First-principles data

Within r2SCAN meta-GGA, a neutral H interstitial in NiAuIn4 in P4/mmm (24-atom cell) is found to have a largest displacement magnitude among host-lattice atoms of 0.138 Å. The neutral Ca self-interstitial (Ca_{i}) in Ca4Sb2S in I-42d, No. 122 (28-atom cell) was studied in r2SCAN meta-GGA, where its largest displacement magnitude among host-lattice atoms equals 0.482 Å.